a-SiO2 with an OH site density of 4.1 sites/nm², reaction O-[C5H13O2Si]* + MoO2Cl2 → O-MoOCl2(O[C5H13O2Si])* at a full inhibitor layer of trimethoxy(propyl)silane (bound by Si(nPr)(OMe)3 + H* → SiC5H13O2* + CH4O; 2.8 per nm²), less one molecule per cell,, cell footprint 1.45 nm², gas pressure set to 10 Pa
functional: transition-state theory on ωB97M-V//r2SCAN+rVV10
remark: not checked against measurements; from a constrained structure, not a true saddle; one patch of a glass that a learned potential made; the slab has a lower form; the true top may be higher; with estimated vibrations
log10 of the forward rate constant from the adsorbed state (s⁻¹) at 400 °C: 3.5